Crystal	System	Functional	Remark	Core-level Zn 2p3/2 binding energy (from the vacuum level of the adsorbate-free surface, calibrated to one measured line) [eV]
clean a-InGaZnO4 slab	surface Zn atom (bonded to H and 3 O; 0.9 Å below the adsorbate-free surface's top heavy atom) beside intact adsorbed SiHCl3, adsorption density 0.86 nm⁻²	HSE06 ΔSCF on r²SCAN+rVV10 geometries	its lab check passed, but had no case like this; one small patch, and a learned potential made the glass; partly dissociated, with a bond stretched by over 18%; its calibration, in a metal, may not carry over; at best metastable, as a reacted form is lower	1028.61